Calculated properties

Hf2TiSi2 (space group P4/mbm), neutral Si vacancy, 30-atom cell
functional: DFT-r2SCAN
mean outward relaxation of the nearest neighbours around the defect: -0.005 angstrom
largest displacement of a host atom: 0.039 angstrom

Ta3V8Au (space group #156), neutral v(Ta) (next to 1 Au, 3 Ta and 12 V), 36-atom supercell
functional: DFT-r2SCAN
mean outward relaxation of the nearest neighbours around the defect: 0.012 angstrom
largest displacement of a host atom: 0.075 angstrom

TiPtPd (space group Pnma), neutral Pt vacancy, 24-atom cell
functional: DFT-r2SCAN
mean outward relaxation of the nearest neighbours around the defect: -0.053 angstrom
largest displacement of a host atom: 0.244 angstrom

Mg3Y3PtPd2 (space group #157), neutral V(Y), 54-atom supercell
functional: DFT-r2SCAN
mean outward relaxation of the nearest neighbours around the defect: -0.027 angstrom
largest displacement of a host atom: 0.223 angstrom